Simulation summary

Crystal	Case	Functional	Remark	Result
rutile TiO$_2$ with 1 Ti replaced by Ba and 2 by Ta in a supercell of 16 formula units	most stable of the configurations tested, unstressed, P1 space group	r2SCAN+rVV10	not checked against measurements; the rutile cell is partly reconstructed; the rutile cell can't hold a distortion that may lower it	maximum O displacement from the ideal position 0.61 angstrom
Ba-alloyed SrTiO$_3$ perovskite with 6 Ba on the Sr sublattice per 8 formula units	single quasirandom supercell with Cm symmetry at zero stress	r2SCAN+rVV10	not checked against measurements	maximum O displacement from the ideal position 0.05 angstrom
Ca-alloyed SrTiO$_3$ perovskite with 4 Ca on the Sr sublattice per 8 formula units	single SQS, (111) film under 0% biaxial strain, space group P1	r2SCAN+rVV10	not checked against measurements	maximum O displacement from the ideal position 0.39 angstrom
SrTiO$_3$ (perovskite, 4 f.u.) with Zn-for-Ti substitution (×1) and O vacancy (×1)	lowest-energy configuration found, relaxed to zero stress, space group Cm	r2SCAN+rVV10	not checked against measurements; its symmetry isn't settled	maximum O displacement from the ideal position 0.54 angstrom
SrTiO$_3$ (perovskite, 8 f.u.) with Ca-for-Ti substitution (×1) and O vacancy (×1)	most stable of the configurations tested, unstressed, P1 space group	r2SCAN+rVV10	not checked against measurements	maximum O displacement from the ideal position 0.44 angstrom
anatase TiO2 with 1 Zn for Ti and 2 Sb for Ti in 8 formula units	lowest arrangement found, stress-free, space group P2	r2SCAN+rVV10	not checked against measurements	maximum O displacement from the ideal position 0.16 angstrom
rutile TiO$_2$ with 1 Ti replaced by Al and 1 by Ta in a supercell of 8 formula units	(110) film commensurately strained to a IrO$_2$ substrate, minimum-energy configuration among those examined, Cm symmetry	r2SCAN+rVV10	not checked against measurements; for one orientation of the dopants	maximum O displacement from the ideal position 0.08 angstrom
Hf-alloyed CaTiO$_3$ perovskite with 3 Hf on the Ti sublattice per 8 formula units	single SQS, zero stress, space group P1	r2SCAN+rVV10	not checked against measurements	maximum O displacement from the ideal position 0.67 angstrom
anatase TiO2 with 1 Sr for Ti and 2 Ta for Ti in 8 formula units	lowest arrangement found, stress-free, space group P1	r2SCAN+rVV10	not checked against measurements	maximum O displacement from the ideal position 0.84 angstrom
perovskite SrTiO3 with 3 Ca for Sr in 8 formula units	one quasi-random cell, stress-free, space group Pm	r2SCAN+rVV10	not checked against measurements	maximum O displacement from the ideal position 0.37 angstrom
rutile TiO$_2$ with 1 Ti replaced by Y and 1 by Ta in a supercell of 16 formula units	lowest-energy configuration found, relaxed to zero stress, space group Cm	r2SCAN+rVV10	not checked against measurements; the rutile cell can't hold a distortion that may lower it	maximum O displacement from the ideal position 0.32 angstrom
(Al, F) co-substituted perovskite SrHfO$_3$ (1 Al on Hf sites and 1 F on O sites per 8 formula units)	most stable of the configurations tested, unstressed, P1 space group	r2SCAN+rVV10	not checked against measurements	maximum O displacement from the ideal position 0.48 angstrom; maximum F displacement from the ideal position 0.23 angstrom